Rb3AsTeSeS2 (space group Pnma); HSE; formation energy -0.9 eV per atom
Ni2HfO3(O2) (space group Pnnm); HSE; formation energy -2.0 eV per atom
LiZr2S3 (space group P321); r²SCAN; formation energy -1.8 eV per atom
CoNb3S6 (space group P6322); r2SCAN+rVV10; formation energy -1.2 eV per atom
SrFe2O5 (space group Pmc2_1); r2SCAN+U; formation energy -1.7 eV per atom
SrP2Se6 (space group I4/mcm); r²SCAN; formation energy -0.6 eV per atom
KCu2Cl4F (space group P21/c); r²SCAN; formation energy -1.3 eV per atom
W4Fe2Ge (space group Cmmm); r²SCAN; formation energy 0.1 eV per atom
NdNi2SbO6 (space group P63/m); r2SCAN+U+rVV10; formation energy -2.0 eV per atom
ordered In0.5Al0.5BO3 (space group R-3); r²SCAN; formation energy -2.6 eV per atom
Fe6Pd2N (space group Fm-3m); r²SCAN; formation energy 0.0 eV per atom
GeAs2S5 (space group P6_3/mmc); r2SCAN+rVV10; formation energy -0.1 eV per atom
LaNbF7 (space group P1); r2SCAN+rVV10; formation energy -3.8 eV per atom
Hf2O3Se (space group P-1); r2SCAN+rVV10; formation energy -3.2 eV per atom
Ga3ZrO6 (space group Pnnm); r²SCAN; formation energy -2.3 eV per atom
SrYGaTe4 (space group P-1); r²SCAN; formation energy -1.3 eV per atom
Ti2V3N5 (space group C2/m); r²SCAN; formation energy -1.6 eV per atom
TlBiSe2 (space group R-3m); r2SCAN+rVV10; formation energy -0.5 eV per atom
LaTa2NbN6 (space group I4/mmm); r²SCAN; formation energy -1.2 eV per atom
Cs2BaTiSe5 (space group P2_1); rev-vdW-DF2; formation energy -1.4 eV per atom
Ti2MoAs5 (space group C2/m), no spin; r2SCAN+rVV10; formation energy -0.5 eV per atom
ZrCoRh2 (space group P4/mmm); r²SCAN; formation energy -0.6 eV per atom
BiMnO3 (space group P63cm); r2SCAN+rVV10; formation energy -1.7 eV per atom
PtSiS3 (space group Pmma); r2SCAN+rVV10; formation energy -0.6 eV per atom